* freestanding HfO2 membrane with (011) faces and 8 cation layers, derived from the monoclinic P21/c polymorph, double-sided HF adsorption, 3 per side per 37 Å² cell: r2SCAN+rVV10 (remark: not checked against measurements; sensitive to the arrangement of H; the k-mesh can miss a band edge) electron affinity (from the bulk band edge, mean of both faces) 3.27 eV
* freestanding (010)-oriented ZrO2 thin film 6 cation layers thick, cut from the ferroelectric orthorhombic Pca2_1 phase, polar c axis, 1 NH substituting for O per face in a 27 Å² surface cell: one-shot HSE06 on r2SCAN+rVV10 orbitals and geometries (remark: not checked against measurements; sensitive to the arrangement of H; the k-mesh can miss a band edge) electron affinity (from the bulk band edge, mean of both faces) 1.95 eV
* freestanding (110)-oriented Hf0.5Zr0.5O2 thin film 8 cation layers thick, cut from the ferroelectric orthorhombic Pca2_1 phase, [001] polar axis, Hf and Zr on alternating atomic planes, H2O adsorbed on both surfaces at 2 per 37 Å² each: one-shot HSE06 on r2SCAN+rVV10 orbitals and geometries (remark: not checked against measurements; sensitive to the arrangement of H; the k-mesh can miss a band edge) electron affinity (from the bulk band edge, face with the higher vacuum level) 1.73 eV, electron affinity (from the bulk band edge, face with the lower vacuum level) 1.61 eV